Computed values

WS2O (P4/mmm, #123) was studied in TPSS, where its density of electronic states g(E) within roughly 0.4 eV on either side of the Fermi level equals 0.302 states/eV per atom.
Within DFT-PBEsol, Nb3Mn7FeIn (P3m1, #156) is found to have a density of electronic states g(E) within roughly 0.4 eV on either side of the Fermi level of 1.234 states/eV per atom.